Simulation summary

We ran PBEsol on r²SCAN geometries on Ga on Nb's site in NbAl3 (space group I4/mmm) (rich limits set by the pure elements or spontaneous vacancies, ignoring other compounds) (remark: not checked against measurements) and found that its heat of solution of bulk gallium at the Nb-rich limit is 3.25 eV and its heat of solution of bulk gallium at the Al-rich limit is 1.56 eV.
We ran PBEsol on r²SCAN geometries on yttrium interstitial in amorphous Ru<sub>50</sub>Ti<sub>50</sub> (initially placed in the largest voids and relaxed, averaged over sites) (remark: not checked against measurements; a learned potential made the glass; the glass settled further at some sites) and found that its incorporation energy with respect to bulk Y is 0.20 eV and its solution energy at the transition state of the lowest-barrier hop (bulk Y reference) is 1.87 eV.
When a K<sub>Si</sub> center in hexagonal NbSi<sub>2</sub> (niobium disilicide) (space group No. 180) is calculated with PBEsol on r²SCAN geometries (remark: not checked against measurements), the K impurity formation energy, referenced to bulk K and bulk Si is 6.38 eV.
When an Au<sub>i</sub> center in hexagonal V<sub>2</sub>AlC (vanadium aluminum carbide) (space group No. 194) is calculated with RPBE on r²SCAN geometries (remark: not checked against measurements), the E<sub>sol</sub>(Au) vs. bulk Au is 2.89 eV.